Computed values

N2O adsorbed on CH2CHCH2-precovered Rh(111) with 3.0 CH2CHCH2 per nm², periodic surface cell of 1.01 square nanometres by rev-vdW-DF2 -> net charge of the adsorbed species by Bader analysis -0.78 e, work-function difference between the surface with and without the adsorbate 0.52 eV, largest harmonic frequency of the adsorbed species 1516 cm-1